Computed values

Compound  Symmetry  Case  Functional  Remark  Ionization energy [eV]
francium selenide (Fr$_{2}$Se$_{3}$)  Cmc2$_{1}$, #36  (110)-oriented surface, 6.5 Å film  HSE  -  4.20
potassium thallium oxide (KTlO)  C2/m, #12  (010)-oriented surface, 5.4 Å film  r²SCAN  -  3.34
cadmium mercury telluride (Cd$_{5}$HgTe$_{6}$)  C2, #5  (100)-oriented surface, 13.8 Å film  r²SCAN  -  5.39
rubidium nickel chloride (Rb$_{2}$NiCl$_{5}$)  I4mm, #107  (100)-oriented surface, 7.0 Å film  DFT-LDA  -  6.29
Sr$_{5}$Se$_{4}$Te(100) slab  I4/m, #87  9.9 Å film  HSE12s+SOC  -  4.86
strontium indium phosphide (Sr$_{3}$In$_{2}$P$_{4}$)  Pnnm, #58  (001)-oriented surface, 8.6 Å film  HSE  -  4.32
ZrOTe  P4/nmm, #129  2D sheet, 2 layers  r2SCAN+D3(BJ)  -  5.44
IrPS3Se  C2/m  sheet, 2 layers  r2SCAN+D3(BJ)-ATM+SOC  -  5.83
Hf$_{2}$S$_{3}$Se  P2$_{1}$/m, #11  2D sheet, 2 layers  MGGAC  -  6.71
scandium indium nitride (Sc$_{3}$InN$_{4}$)  Pmmn, #59  (010)-oriented surface, 11.3 Å film  HSE  -  4.29
Li2HfCl6  R-3  sheet, 2 layers  vdW-DF2  -  8.49
indium gallium aluminum nitride (InGa$_{2}$Al$_{2}$N$_{5}$)  I4mm, #107  (110)-oriented surface, 4.3 Å film  GGA-PBEsol  -  4.41
Pb$_{2}$SSe(110) slab  P4/nmm, #129  12.3 Å film  GGA-PBEsol  -  4.47
AlAg$_{2}$BO$_{4}$(100) slab  I$\bar{4}$, #82  12.0 Å film  HSE  -  6.02
calcium silver antimonide (CaAgSb)  Pnma, #62  (010)-oriented surface, 4.6 Å film  HSE12  -  4.22
Sb$_{2}$OS$_{2}$(100) slab  Cmc2$_{1}$, #36  5.8 Å film  rVV10  doubtful: the cells may differ in a second way, such as a distortion that only some of them made, so their differences needn't come from the stated change  5.23
SrHOBr(010) slab  C2/m, #12  10.6 Å film  GGA-PBEsol  -  5.80
Mo$_{2}$W$_{3}$S$_{6}$Se$_{4}$  Cm, #8  2D sheet, 1 layer  HISS  -  6.10
layered perovskite TiLaNaO$_{4}$(100) slab  -  7.5 Å film  r²SCAN  -  5.22
LaO3  Cmcm  (001) surface, 4.2 Å film  r²SCAN  -  4.90
Cd3Hg2Te5  Imm2  (100) surface, 9.2 Å film  vdW-DF3-opt2  -  5.27
rubidium strontium tantalum oxide (RbSr$_{2}$TaO$_{5}$)  Immm, #71  (010)-oriented surface, 12.5 Å film  r2SCAN+D3(BJ)-ATM  -  5.05
CdPbBr$_{2}$I$_{2}$  C2/m, #12  2D sheet, 3 layers  HSE06+D3(BJ)  -  6.98
thallium mercury chloride (TlHgCl$_{3}$)  Pnma, #62  (010)-oriented surface, 8.6 Å film  r²SCAN  -  6.93